Relaxed structures from a DFT study of interstitial Te in CdTe (F-43m)

They can include metastable forms and reference structures, such as a clean host or a free molecule. Learned potentials proposed many of the starting structures, and made any amorphous part.

A periodic cell (Cd108Te109), relaxed in HSE06:
217
Lattice="0 0 19.6721 0 19.6724 0 -19.6724 0 0" pbc="T T T"
Cd -9.874 3.246 0.022
Cd -16.394 3.271 0.003
Cd -13.118 6.557 0.003
Cd -16.379 9.841 0.006
Cd -9.909 9.918 0.025
Cd -3.281 9.896 0.006
Cd -19.67 13.128 0.005
Cd -13.116 13.126 0.023
Cd -6.568 13.135 0.011
Cd -16.353 16.343 0.026
Cd -9.83 16.397 0.016
Cd -3.272 16.399 0.001
Cd -19.526 19.517 0.047
Cd -13.139 19.659 0.012
Cd -2.913 3.119 0.053
Cd -6.824 6.862 0.164
Te -4.847 1.656 1.593
Te -14.757 4.916 1.643
Te -18.017 8.205 1.646
Te -11.505 8.221 1.648
Te -4.916 14.763 1.645
Te -8.186 18.038 1.647
Te -18.01 1.622 1.658
Te -11.513 1.615 1.668
Te -8.358 4.946 1.744
Te -1.568 4.948 1.697
Te -4.911 8.249 1.661
Te -14.758 11.487 1.652
Te -8.203 11.492 1.652
Te -1.633 11.498 1.659
Te -18.033 14.749 1.659
Te -11.47 14.756 1.657
Te -14.76 18.017 1.664
Te -1.625 18.007 1.66
Cd -6.548 3.3 3.196
Cd -19.633 3.263 3.319
Cd -13.14 3.269 3.294
Cd -3.303 6.545 3.286
Cd -16.386 6.561 3.285
Cd 0.001 9.833 3.28
Cd -13.133 9.852 3.296
Cd -6.568 9.868 3.308
Cd -16.398 13.114 3.295
Cd -9.839 13.123 3.301
Cd -3.284 13.129 3.292
Cd -13.108 16.392 3.296
Cd -6.559 16.397 3.287
Cd 0 16.377 3.305
Cd -16.386 19.661 3.307
Cd -9.832 19.669 3.286
Cd -3.29 19.67 3.267
Cd -9.957 6.594 3.378
Te -14.761 1.629 4.945
Te -1.641 1.631 4.917
Te -8.169 1.652 4.884
Te -18.013 4.924 4.939
Te -4.934 4.907 4.907
Te -14.757 8.202 4.931
Te -8.206 8.204 4.928
Te -1.648 8.193 4.91
Te -18.039 11.473 4.924
Te -11.476 11.477 4.93
Te -4.916 11.488 4.937
Te -14.754 14.752 4.927
Te -8.193 14.758 4.929
Te -1.645 14.752 4.939
Te -18.038 18.026 4.933
Te -11.469 18.031 4.928
Te -4.914 18.034 4.92
Te -11.529 4.895 4.975
Cd -6.554 0.014 6.544
Cd -9.809 3.267 6.544
Cd -3.28 3.276 6.548
Cd -16.402 3.268 6.578
Cd -13.134 6.571 6.587
Cd -6.562 6.554 6.554
Cd -0.007 6.556 6.555
Cd -16.399 9.841 6.561
Cd -9.835 9.844 6.568
Cd -3.28 9.829 6.559
Cd -13.116 13.117 6.563
Cd -6.558 13.124 6.57
Cd -0.001 13.112 6.563
Cd -16.393 16.391 6.563
Cd -9.832 16.396 6.566
Cd -3.279 16.406 6.565
Cd -13.106 19.667 6.567
Cd -0.009 19.669 6.561
Te -18.053 1.635 8.206
Te -11.456 1.635 8.188
Te -4.918 1.645 8.197
Te -14.754 4.909 8.197
Te -8.191 4.915 8.2
Te -1.644 4.915 8.194
Te -18.04 8.2 8.19
Te -11.469 8.2 8.204
Te -4.918 8.187 8.197
Te -14.754 11.475 8.197
Te -8.191 11.475 8.201
Te -1.645 11.475 8.192
Te -18.035 14.753 8.197
Te -11.473 14.753 8.197
Te -4.918 14.765 8.197
Te -14.754 18.031 8.197
Te -8.188 18.043 8.186
Te -1.648 18.043 8.207
Cd -3.282 0.014 9.85
Cd -13.108 3.268 9.815
Cd -6.556 3.276 9.845
Cd -0.028 3.267 9.849
Cd -16.375 6.571 9.806
Cd -9.829 6.556 9.838
Cd -3.274 6.554 9.839
Cd -13.11 9.841 9.832
Cd -6.557 9.829 9.834
Cd -0.002 9.844 9.824
Cd -16.393 13.117 9.83
Cd -9.836 13.112 9.83
Cd -3.278 13.124 9.822
Cd -13.116 16.391 9.83
Cd -6.557 16.406 9.828
Cd -0.004 16.396 9.827
Cd -16.403 19.667 9.826
Cd -9.828 19.669 9.832
Te -14.747 1.63 11.449
Te -17.98 4.895 11.419
Te -8.195 1.631 11.477
Te -1.667 1.652 11.51
Te -11.496 4.924 11.454
Te -4.902 4.907 11.487
Te -14.751 8.202 11.463
Te -8.189 8.193 11.483
Te -1.63 8.204 11.466
Te -18.033 11.477 11.464
Te -11.469 11.473 11.469
Te -4.92 11.489 11.456
Te -14.754 14.752 11.467
Te -8.191 14.752 11.454
Te -1.643 14.758 11.464
Te -18.04 18.031 11.466
Te -11.471 18.027 11.46
Te -4.922 18.034 11.474
Cd -19.552 6.594 13.016
Cd -6.546 -0.002 13.127
Cd -16.369 3.269 13.099
Cd -9.876 3.263 13.074
Cd -6.534 6.545 13.106
Cd -13.123 6.561 13.108
Cd -9.838 9.833 13.112
Cd -16.376 9.853 13.096
Cd -3.268 9.869 13.084
Cd -19.67 13.124 13.092
Cd -13.111 13.114 13.098
Cd -6.552 13.129 13.101
Cd -16.4 16.392 13.097
Cd -9.836 16.377 13.088
Cd -3.277 16.397 13.106
Cd -13.122 19.661 13.087
Cd -0.004 19.669 13.107
Cd -3.289 3.3 13.197
Te -17.996 1.615 14.726
Te -11.498 1.623 14.736
Te -8.268 4.948 14.696
Te -1.479 4.946 14.65
Te -18.003 8.221 14.745
Te -11.491 8.205 14.747
Te -4.925 8.25 14.731
Te -14.751 11.487 14.741
Te -8.204 11.497 14.734
Te -1.632 11.493 14.741
Te -11.475 14.749 14.734
Te -18.038 14.756 14.737
Te -4.92 14.763 14.749
Te -14.748 18.017 14.73
Te -8.211 18.008 14.733
Te -1.65 18.038 14.747
Te -4.988 1.656 14.802
Te -14.752 4.916 14.751
Cd -3.014 6.863 16.229
Cd -6.925 3.119 16.339
Cd -9.982 19.517 16.347
Cd -3.291 0.014 16.398
Cd -19.636 3.246 16.372
Cd -13.115 3.271 16.389
Cd -16.391 6.557 16.389
Cd -9.866 6.56 16.401
Cd -13.13 9.841 16.386
Cd -19.6 9.917 16.369
Cd -6.555 9.896 16.387
Cd -16.393 13.126 16.37
Cd -9.839 13.127 16.388
Cd -3.269 13.136 16.381
Cd -13.155 16.343 16.367
Cd -6.565 16.399 16.392
Cd -0.006 16.397 16.377
Cd -16.37 19.658 16.381
Te -3.757 4.42 17.314
Te -1.422 1.426 18.009
Te -14.754 1.634 18.033
Te -18.027 4.91 18.026
Te -11.481 4.91 18.039
Te -14.754 8.197 18.033
Te -8.304 8.333 17.988
Te -17.996 11.513 18.05
Te -11.513 11.513 18.015
Te -4.918 11.511 18.033
Te -14.754 14.719 18.033
Te -8.203 14.76 18.034
Te -1.633 14.761 18.032
Te -17.945 17.946 18.006
Te -4.918 18.03 18.033
Te -8.414 1.426 18.058
Te -1.532 8.332 18.077
Te -11.563 17.947 18.06
Te -6.08 4.419 18.752
Cd -6.545 0.014 19.667
Cd -19.643 6.56 19.664

A periodic cell (Cd108Te109, charge +1, net moment 1 μB), relaxed in HSE06:
217
Lattice="0 0 19.6721 0 19.6724 0 -19.6724 0 0" pbc="T T T"
Cd -13.188 0.001 -0.001
Cd -16.418 3.293 0.014
Cd -19.668 6.565 0.008
Cd -13.191 6.623 0.025
Cd -6.568 6.585 0.024
Cd -9.845 9.849 0.01
Cd -3.274 9.849 0.004
Cd -16.408 9.852 0.013
Cd -19.655 13.093 0.013
Cd -13.116 13.113 0.003
Cd -6.552 13.11 0.002
Cd -3.194 16.307 0.03
Cd -16.408 16.384 0.002
Cd -19.667 19.665 0.006
Cd -6.279 19.44 0.183
Cd -10.23 3.548 0.287
Te -18.04 1.639 1.646
Te -1.637 4.923 1.644
Te -18.039 8.206 1.647
Te -11.501 8.224 1.648
Te -4.907 8.205 1.646
Te -14.761 11.487 1.643
Te -8.198 11.48 1.641
Te -1.641 11.479 1.648
Te -18.035 14.748 1.646
Te -4.92 14.749 1.647
Te -11.473 14.758 1.637
Te -8.216 18.036 1.636
Te -11.591 1.61 1.726
Te -4.842 1.643 1.719
Te -14.779 4.932 1.653
Te -14.776 18.02 1.652
Te -1.624 18.023 1.65
Te -8.229 5.06 1.78
Cd -9.828 0.024 3.305
Cd -19.668 3.288 3.285
Cd -13.198 3.306 3.35
Cd -6.568 3.306 3.306
Cd -16.41 6.578 3.297
Cd -3.27 6.566 3.287
Cd -6.553 9.847 3.277
Cd -0.003 9.844 3.287
Cd -13.136 9.861 3.294
Cd -16.396 13.12 3.288
Cd -9.84 13.115 3.282
Cd -3.279 13.113 3.29
Cd -19.663 16.383 3.291
Cd -13.114 16.393 3.28
Cd -6.563 16.387 3.286
Cd -3.212 19.647 3.349
Cd -16.41 19.67 3.287
Cd -9.909 6.685 3.406
Te -8.194 1.652 4.929
Te -18.038 4.927 4.927
Te -11.501 4.927 4.946
Te -4.907 4.926 4.928
Te -14.759 8.207 4.928
Te -1.639 8.203 4.924
Te -18.033 11.479 4.922
Te -11.479 11.485 4.923
Te -4.917 11.477 4.921
Te -14.751 14.757 4.918
Te -8.2 14.754 4.918
Te -1.638 14.751 4.92
Te -18.034 18.026 4.926
Te -11.47 18.036 4.914
Te -4.921 18.026 4.922
Te -14.79 1.627 4.954
Te -1.61 1.653 4.95
Te -8.18 8.25 4.971
Cd -16.409 3.294 6.574
Cd -9.845 3.289 6.569
Cd -3.274 3.284 6.57
Cd -13.135 6.574 6.582
Cd -6.554 6.558 6.569
Cd -0.003 6.568 6.564
Cd -16.399 9.844 6.565
Cd -3.279 9.841 6.56
Cd -9.851 9.867 6.587
Cd -13.122 13.118 6.56
Cd -6.556 13.116 6.554
Cd -0.001 13.114 6.56
Cd -16.393 16.387 6.557
Cd -9.839 16.392 6.558
Cd -3.278 16.382 6.557
Cd -19.66 19.661 6.573
Cd -13.113 19.668 6.561
Cd -6.553 19.67 6.562
Te -18.028 1.636 8.196
Te -11.478 1.639 8.198
Te -4.917 1.64 8.196
Te -14.761 4.923 8.209
Te -8.198 4.92 8.201
Te -1.64 4.928 8.2
Te -18.033 8.201 8.2
Te -11.478 8.203 8.207
Te -4.917 8.202 8.197
Te -14.753 11.477 8.199
Te -8.187 11.48 8.202
Te -1.639 11.475 8.196
Te -4.916 14.748 8.193
Te -18.031 14.75 8.194
Te -11.477 14.753 8.193
Te -14.755 18.029 8.19
Te -8.197 18.032 8.193
Te -1.639 18.022 8.19
Cd -19.652 3.293 9.812
Cd -13.116 3.283 9.834
Cd -6.551 3.283 9.831
Cd -16.395 6.569 9.841
Cd -9.84 6.561 9.836
Cd -3.278 6.571 9.832
Cd -13.121 9.839 9.84
Cd -6.556 9.834 9.838
Cd 0 9.84 9.834
Cd -16.397 13.112 9.833
Cd -9.849 13.097 9.819
Cd -3.278 13.11 9.832
Cd -13.127 16.385 9.823
Cd -6.553 16.39 9.821
Cd 0 16.385 9.829
Cd -16.399 19.662 9.823
Cd -9.843 19.664 9.827
Cd -3.273 19.666 9.819
Te -1.595 1.621 11.428
Te -8.179 14.714 11.435
Te -14.778 1.649 11.453
Te -8.192 1.63 11.465
Te -18.033 4.925 11.47
Te -11.472 4.915 11.479
Te -4.919 4.927 11.469
Te -14.75 8.196 11.48
Te -8.2 8.197 11.476
Te -1.638 8.2 11.472
Te -18.031 11.473 11.472
Te -11.476 11.471 11.476
Te -4.916 11.471 11.47
Te -14.753 14.747 11.469
Te -1.635 14.745 11.467
Te -18.029 18.022 11.465
Te -11.491 18.029 11.461
Te -4.904 18.019 11.459
Cd -3.185 3.312 13.019
Cd -9.88 16.298 13.018
Cd -16.407 3.282 13.105
Cd -9.83 3.258 13.088
Cd -19.661 6.572 13.104
Cd -13.113 6.558 13.115
Cd -6.562 6.565 13.108
Cd -16.392 9.837 13.108
Cd -9.839 9.836 13.114
Cd -3.278 9.836 13.104
Cd -13.126 13.102 13.107
Cd -6.553 13.101 13.112
Cd 0 13.108 13.107
Cd -16.4 16.378 13.1
Cd -3.268 16.382 13.102
Cd -6.558 19.648 13.078
Cd -19.659 19.663 13.103
Cd -13.172 19.656 13.068
Te -4.795 1.616 14.633
Te -8.209 17.927 14.645
Te -18.038 1.64 14.747
Te -11.555 1.665 14.702
Te -14.773 4.929 14.744
Te -1.623 4.931 14.743
Te -18.032 8.205 14.748
Te -4.92 8.2 14.748
Te -1.639 11.469 14.744
Te -18.029 14.743 14.744
Te -4.905 14.74 14.741
Te -14.771 18.025 14.746
Te -1.622 18.018 14.739
Te -8.214 4.912 14.757
Te -11.469 8.189 14.759
Te -14.753 11.468 14.751
Te -8.198 11.472 14.754
Te -11.49 14.741 14.75
Cd -6.268 3.458 16.151
Cd -10.142 19.442 16.168
Cd -19.667 3.286 16.385
Cd -13.182 3.277 16.396
Cd -16.408 6.566 16.391
Cd -9.825 6.581 16.419
Cd -3.214 6.623 16.37
Cd -13.111 9.838 16.389
Cd -6.552 9.842 16.389
Cd -19.661 9.851 16.382
Cd -16.399 13.102 16.383
Cd -9.843 13.107 16.385
Cd -3.274 13.1 16.387
Cd -13.172 16.348 16.377
Cd -19.659 16.382 16.383
Cd -6.561 16.361 16.366
Cd -16.416 19.66 16.381
Cd -3.233 19.667 16.384
Te -7.654 0.759 17.135
Te -14.795 1.641 18.034
Te -1.628 1.639 18.032
Te -18.04 4.925 18.032
Te -11.578 4.993 18.01
Te -4.847 4.991 18.036
Te -14.787 8.229 18.021
Te -8.193 8.209 18.045
Te -1.612 8.228 18.045
Te -18.029 11.475 18.03
Te -11.478 11.477 18.033
Te -4.918 11.475 18.033
Te -14.778 14.731 18.042
Te -8.192 14.745 18.022
Te -1.6 14.712 18.015
Te -4.806 17.924 18.009
Te -18.039 18.026 18.033
Te -11.558 17.98 18.062
Te -7.714 2.635 19.065
Cd -3.254 3.276 19.669
Cd -9.831 16.367 19.652

A periodic cell (Cd108Te109, charge +2), relaxed in HSE06:
217
Lattice="0 0 19.6721 0 19.6724 0 -19.6724 0 0" pbc="T T T"
Cd -0.019 0.013 0.017
Cd -9.831 3.277 0.02
Cd -3.296 3.3 0.014
Cd -13.114 6.596 0.006
Cd -6.557 6.564 0.009
Cd -0.044 6.615 0.028
Cd -9.821 9.838 0.016
Cd -16.406 9.855 0.004
Cd -3.275 9.858 0.017
Cd -13.11 13.106 0.014
Cd -6.514 13.101 0.023
Cd -16.354 16.435 0.008
Cd -9.723 16.299 0.127
Cd -13.101 19.628 0.099
Cd -16.579 3.534 0.275
Te -4.942 1.647 1.617
Te -8.199 4.923 1.635
Te -1.661 4.94 1.645
Te -18.045 8.229 1.648
Te -11.467 8.208 1.642
Te -4.918 8.206 1.633
Te -14.76 11.483 1.638
Te -8.177 11.472 1.64
Te -1.627 11.5 1.633
Te -18.017 14.784 1.603
Te -4.892 14.759 1.641
Te -1.636 18.037 1.629
Te -11.464 1.647 1.66
Te -18.097 1.655 1.704
Te -14.734 5.033 1.74
Te -11.473 14.717 1.678
Te -14.767 18.031 1.7
Te -8.157 18.045 1.679
Cd -3.28 0.021 3.24
Cd -16.417 0.026 3.312
Cd -9.82 0.003 3.296
Cd -13.117 3.286 3.292
Cd -6.551 3.294 3.272
Cd -0.059 3.316 3.324
Cd -16.423 6.647 3.345
Cd -9.83 6.57 3.275
Cd -3.29 6.582 3.288
Cd -13.114 9.846 3.269
Cd -6.546 9.837 3.284
Cd -0.007 9.867 3.288
Cd -16.399 13.136 3.262
Cd -9.815 13.084 3.296
Cd -3.262 13.122 3.284
Cd -19.661 16.399 3.264
Cd -13.099 16.371 3.305
Cd -6.52 16.385 3.292
Te -1.676 1.647 4.922
Te -14.759 1.655 4.925
Te -8.184 1.656 4.911
Te -18.052 4.948 4.923
Te -11.473 4.935 4.909
Te -4.924 4.931 4.916
Te -14.748 8.247 4.946
Te -8.189 8.196 4.914
Te -1.64 8.215 4.916
Te -18.029 11.503 4.911
Te -11.468 11.458 4.914
Te -4.904 11.48 4.91
Te -8.173 14.742 4.903
Te -14.762 14.752 4.924
Te -1.618 14.765 4.908
Te -18.043 18.037 4.925
Te -11.465 18.032 4.917
Te -4.874 18.036 4.89
Cd -6.502 0.018 6.493
Cd -0.03 0.004 6.536
Cd -16.41 3.305 6.54
Cd -9.817 3.313 6.525
Cd -13.116 6.569 6.538
Cd -9.821 9.837 6.548
Cd -13.113 13.096 6.53
Cd -6.54 13.11 6.55
Cd -9.81 16.382 6.526
Cd -3.264 16.393 6.54
Cd -13.122 19.662 6.53
Cd -3.282 3.309 6.557
Cd -6.555 6.568 6.557
Cd -0.012 6.586 6.565
Cd -3.274 9.848 6.556
Cd -16.406 9.872 6.563
Cd -19.666 13.13 6.555
Cd -16.403 16.392 6.552
Te -11.471 1.656 8.144
Te -11.442 14.719 8.146
Te -8.109 18.014 8.11
Te -4.905 1.644 8.179
Te -18.063 1.661 8.16
Te -14.766 4.94 8.178
Te -8.199 4.925 8.201
Te -1.644 4.938 8.198
Te -18.034 8.22 8.194
Te -11.485 8.211 8.176
Te -4.913 8.202 8.189
Te -14.743 11.479 8.195
Te -8.177 11.465 8.184
Te -1.628 11.486 8.187
Te -18.034 14.769 8.206
Te -4.894 14.751 8.176
Te -14.747 18.029 8.19
Te -1.66 18.05 8.189
Cd -9.734 0.034 9.643
Cd -16.435 0.001 9.749
Cd -3.288 0.01 9.835
Cd -13.131 3.267 9.754
Cd -6.517 3.292 9.793
Cd -0.008 3.296 9.821
Cd -16.399 6.583 9.82
Cd -9.847 6.595 9.792
Cd -3.28 6.577 9.831
Cd -13.114 9.836 9.831
Cd -6.55 9.83 9.828
Cd 0 9.854 9.83
Cd -16.405 13.092 9.805
Cd -9.812 13.103 9.811
Cd -3.272 13.112 9.82
Cd -13.09 16.341 9.754
Cd -6.522 16.388 9.811
Cd -0.046 16.392 9.806
Te -11.243 17.933 11.251
Te -8.156 1.601 11.432
Te -14.825 1.676 11.409
Te -11.548 4.955 11.434
Te -11.453 11.466 11.449
Te -14.726 14.728 11.439
Te -8.144 14.728 11.439
Te -18.098 18.089 11.43
Te -1.656 1.668 11.463
Te -18.033 4.936 11.456
Te -4.931 4.935 11.467
Te -14.759 8.206 11.475
Te -8.198 8.183 11.464
Te -1.635 8.21 11.463
Te -18.037 11.492 11.479
Te -4.901 11.466 11.456
Te -1.652 14.761 11.473
Te -4.928 18.045 11.478
Cd -13.095 19.514 12.526
Cd -9.453 3.684 12.693
Cd -16.648 16.255 12.934
Cd -0.079 0 13.11
Cd -16.405 3.343 13.126
Cd -3.289 3.306 13.099
Cd -19.669 6.583 13.098
Cd -13.124 6.619 13.148
Cd -6.533 6.593 13.116
Cd -16.401 9.85 13.107
Cd -9.813 9.846 13.092
Cd -3.269 9.842 13.102
Cd -13.092 13.079 13.095
Cd -6.518 13.103 13.102
Cd -0.041 13.099 13.107
Cd -9.748 16.345 13.104
Cd -3.295 16.391 13.106
Cd -6.531 19.663 13.155
Te -14.192 17.257 14.05
Te -18.189 1.802 14.701
Te -1.694 4.991 14.725
Te -18.048 8.223 14.748
Te -4.904 8.208 14.748
Te -8.118 11.416 14.728
Te -14.746 11.481 14.742
Te -11.271 14.57 14.707
Te -4.906 1.652 14.752
Te -8.184 4.947 14.793
Te -14.781 4.964 14.769
Te -11.473 8.238 14.752
Te -1.66 11.482 14.76
Te -18.083 14.735 14.775
Te -4.927 14.768 14.756
Te -1.672 18.048 14.76
Te -8.229 18.054 14.768
Te -12.153 1.142 15.075
Te -14.238 19.236 15.969
Cd -3.289 0.019 16.418
Cd -6.55 3.238 16.406
Cd -0.129 3.407 16.424
Cd -16.432 6.616 16.415
Cd -9.863 6.617 16.398
Cd -3.311 6.582 16.417
Cd -6.514 9.82 16.417
Cd -13.117 9.862 16.409
Cd -0.016 9.853 16.395
Cd -9.693 12.986 16.442
Cd -16.389 13.098 16.375
Cd -3.273 13.145 16.397
Cd -6.563 16.4 16.399
Cd -0.012 16.446 16.384
Cd -12.787 16.041 16.516
Cd -9.9 19.511 16.523
Cd -13.324 3.434 16.604
Cd -16.844 0.675 16.806
Te -8.265 1.622 17.994
Te -1.649 1.661 18.046
Te -11.458 4.939 18.047
Te -4.943 4.913 18.028
Te -18.081 4.979 18.05
Te -14.757 8.217 18.037
Te -8.189 8.2 18.035
Te -1.66 8.222 18.032
Te -18.035 11.487 18.023
Te -11.462 11.472 18.048
Te -4.894 11.486 18.032
Te -14.758 14.747 18.026
Te -1.622 14.791 18.025
Te -4.931 18.046 18.031
Te -17.995 18.095 18.017
Te -8.151 14.73 18.052
Te -11.447 17.885 18.203
Te -14.826 1.864 18.416
Cd -6.584 0.01 19.653
Cd -19.669 13.133 19.661
Cd -3.283 16.404 19.665

A periodic cell (Cd108Te109, charge +1, net moment 1 μB), relaxed in HSE06:
217
Lattice="0 0 19.6721 0 19.6724 0 -19.6724 0 0" pbc="T T T"
Cd -13.126 0.027 0.032
Cd -6.553 0.009 0.01
Cd -9.827 3.288 0.012
Cd -3.295 3.299 0.022
Cd -13.111 6.569 0.002
Cd -6.561 6.565 0.013
Cd -0.021 6.582 0.019
Cd -16.398 9.836 0.006
Cd -9.837 9.834 0.015
Cd -3.281 9.841 0.013
Cd -13.12 13.108 0.011
Cd -6.548 13.104 0.016
Cd 0.001 13.114 0.005
Cd -16.386 16.418 0.03
Cd -3.295 16.391 0.012
Cd -0.082 0.027 0.073
Cd -16.466 3.406 0.13
Cd -9.769 16.368 0.074
Te -8.196 4.925 1.649
Te -18.037 8.206 1.648
Te -11.475 8.198 1.646
Te -4.919 8.2 1.647
Te -14.758 11.476 1.643
Te -8.196 11.472 1.645
Te -1.636 11.479 1.642
Te -11.479 14.747 1.647
Te -18.028 14.757 1.638
Te -18.059 1.648 1.67
Te -11.465 1.648 1.653
Te -4.924 1.648 1.652
Te -1.645 4.928 1.652
Te -14.738 4.971 1.695
Te -4.919 14.747 1.65
Te -14.752 18.046 1.655
Te -8.168 18.046 1.675
Te -1.675 18.021 1.678
Cd -16.403 0.011 3.294
Cd -9.832 0.006 3.295
Cd -3.294 0.015 3.299
Cd -13.112 3.279 3.293
Cd -6.561 3.289 3.289
Cd -0.021 3.295 3.306
Cd -16.409 6.588 3.312
Cd -9.837 6.562 3.285
Cd -3.285 6.565 3.289
Cd -13.114 9.837 3.279
Cd -6.559 9.835 3.285
Cd -0.007 9.84 3.285
Cd -16.397 13.113 3.283
Cd -9.836 13.103 3.282
Cd -3.279 13.109 3.282
Cd -13.11 16.391 3.287
Cd -6.546 16.382 3.298
Cd 0.002 16.39 3.285
Te -14.756 1.641 4.926
Te -8.198 1.649 4.925
Te -1.647 1.644 4.934
Te -18.036 4.924 4.931
Te -11.475 4.923 4.922
Te -4.918 4.922 4.925
Te -14.745 8.202 4.926
Te -8.197 8.196 4.921
Te -1.639 8.198 4.923
Te -18.035 11.475 4.918
Te -11.474 11.469 4.917
Te -4.917 11.472 4.919
Te -8.197 14.743 4.915
Te -14.755 14.754 4.918
Te -1.64 14.75 4.914
Te -18.036 18.033 4.923
Te -11.475 18.033 4.921
Te -4.914 18.03 4.921
Cd -6.538 0.014 6.537
Cd -16.407 9.818 6.543
Cd -13.111 13.112 6.546
Cd -0.012 13.106 6.547
Cd -9.831 16.387 6.544
Cd -3.285 16.383 6.548
Cd -13.109 0.004 6.555
Cd -0.001 0.004 6.558
Cd -16.398 3.282 6.561
Cd -9.836 3.292 6.558
Cd -3.28 3.29 6.566
Cd -13.114 6.555 6.562
Cd -6.558 6.561 6.559
Cd -0.007 6.561 6.565
Cd -9.836 9.832 6.556
Cd -3.282 9.833 6.558
Cd -6.558 13.107 6.554
Cd -16.401 16.386 6.552
Te -18.03 1.637 8.204
Te -11.477 1.648 8.194
Te -4.919 1.647 8.195
Te -14.758 4.918 8.201
Te -8.196 4.921 8.197
Te -1.635 4.917 8.205
Te -18.034 8.192 8.201
Te -11.474 8.193 8.195
Te -4.916 8.194 8.197
Te -14.737 11.435 8.16
Te -8.193 11.467 8.192
Te -1.639 11.469 8.194
Te -11.462 14.741 8.185
Te -4.915 14.744 8.189
Te -18.049 14.751 8.186
Te -14.75 18.023 8.19
Te -8.154 18.015 8.154
Te -1.663 18.042 8.177
Cd -9.744 0.033 9.745
Cd -16.439 13.019 9.742
Cd -3.292 0.003 9.83
Cd -13.12 3.286 9.832
Cd -6.547 3.293 9.828
Cd 0.001 3.28 9.839
Cd -16.397 6.557 9.839
Cd -9.836 6.558 9.829
Cd -3.278 6.558 9.833
Cd -13.111 9.822 9.837
Cd -6.558 9.829 9.831
Cd -0.011 9.823 9.831
Cd -9.826 13.103 9.827
Cd -3.286 13.1 9.825
Cd -13.116 16.369 9.803
Cd -6.544 16.384 9.828
Cd -0.058 16.377 9.793
Cd -16.388 19.652 9.813
Te -14.768 14.648 11.369
Te -11.354 18.01 11.359
Te -18.114 18.06 11.426
Te -14.772 1.633 11.482
Te -8.181 1.652 11.468
Te -1.659 1.65 11.469
Te -18.027 4.91 11.484
Te -11.478 4.921 11.473
Te -4.918 4.926 11.473
Te -14.755 8.194 11.478
Te -8.197 8.191 11.469
Te -1.639 8.189 11.476
Te -18.048 11.462 11.475
Te -11.463 11.462 11.467
Te -4.915 11.464 11.469
Te -8.181 14.739 11.464
Te -1.657 14.746 11.471
Te -4.924 18.033 11.472
Cd -12.827 0.18 12.876
Cd -16.701 16.163 12.891
Cd -6.553 0.007 13.11
Cd -0.068 -0.001 13.121
Cd -16.383 3.302 13.143
Cd -9.771 3.346 13.095
Cd -3.294 3.287 13.116
Cd -19.67 6.56 13.114
Cd -13.11 6.563 13.114
Cd -6.546 6.573 13.107
Cd -16.401 9.828 13.109
Cd -9.832 9.821 13.111
Cd -3.285 9.823 13.108
Cd -13.119 13.083 13.091
Cd -6.545 13.103 13.108
Cd -0.058 13.069 13.101
Cd -9.791 16.388 13.11
Cd -3.302 16.381 13.105
Te -14.213 17.149 13.859
Te -18.137 1.715 14.735
Te -1.673 4.951 14.746
Te -8.158 11.433 14.74
Te -14.75 11.467 14.747
Te -11.364 14.645 14.735
Te -4.926 1.646 14.757
Te -11.403 1.714 14.76
Te -14.751 4.93 14.77
Te -8.169 4.949 14.77
Te -18.035 8.198 14.758
Te -11.476 8.197 14.758
Te -4.915 8.196 14.755
Te -1.664 11.452 14.767
Te -18.116 14.701 14.787
Te -4.924 14.747 14.758
Te -8.186 18.033 14.757
Te -1.681 18.035 14.759
Te -14.27 19.033 15.782
Cd -9.811 -0.002 16.394
Cd -3.304 0.015 16.411
Cd -13.126 3.306 16.42
Cd -6.553 3.286 16.405
Cd -0.077 3.344 16.422
Cd -16.403 6.57 16.407
Cd -9.833 6.57 16.401
Cd -3.293 6.574 16.41
Cd -13.11 9.832 16.399
Cd -6.541 9.814 16.41
Cd -0.001 9.834 16.4
Cd -9.751 13.028 16.427
Cd -16.389 13.088 16.377
Cd -3.294 13.105 16.399
Cd -6.553 16.386 16.403
Cd -0.073 16.395 16.396
Cd -12.836 16.162 16.581
Cd -16.786 0.271 16.681
Te -8.195 1.644 18.041
Te -1.665 1.653 18.05
Te -18.059 4.945 18.045
Te -11.465 4.926 18.043
Te -4.924 4.928 18.045
Te -14.755 8.201 18.038
Te -8.199 8.2 18.045
Te -1.647 8.209 18.04
Te -18.031 11.479 18.034
Te -11.478 11.471 18.044
Te -4.921 11.469 18.043
Te -8.182 14.744 18.047
Te -1.662 14.742 18.049
Te -14.774 14.757 18.032
Te -4.926 18.033 18.043
Te -18.146 18.004 18.121
Te -11.399 18.038 18.116
Te -14.786 1.781 18.176
